Computed values

Task: estimate the DFT (r2SCAN) result for a defect pair of Sc substituting for Ga and B substituting for Ga in alpha-gallium mononitride (charge-state-specific ground-state geometry) (remark: one charge would lose its carrier to a band; not checked against measurements).
Answer: (0/+) thermodynamic transition level above the valence band edge -0.02 eV, shift per unit pressure of the (+1/0) defect level measured from the valence band edge, ET − EV -43 meV/GPa and d(EC − ET)/dp, +1/0 level 79 meV/GPa

Q: What does DD-RSH-CAM give for interstitial Co in HfZrO4 (P21) (an ordered alloy) (remark: a lower state may be missing; less sure for a partly filled d or f shell; this method missed its lab check)?
A: The (2+/3+) thermodynamic transition level above the valence band edge is 1.25 eV, the (2+/3+) thermodynamic transition level below the conduction band edge is 5.47 eV, the (+/2+) thermodynamic transition level above the valence band edge is 4.43 eV, the (+/2+) thermodynamic transition level below the conduction band edge is 2.29 eV, the (2-/-) thermodynamic transition level above the valence band edge is 6.01 eV and the (2-/-) thermodynamic transition level below the conduction band edge is 0.71 eV.